First-principles data

Compound  Space group  Functional  Magnetic moment [Bohr magnetons per atom]
WCrRuB2  Pnnm  DFT (PBE)  0.09
CrTiMoN3  P3m1  DFT (r2SCAN)  0.38
NiVF5  C2/c  DFT (r2SCAN)  0.57
MoNi2P12  C2/c  DFT (PBE)  0.00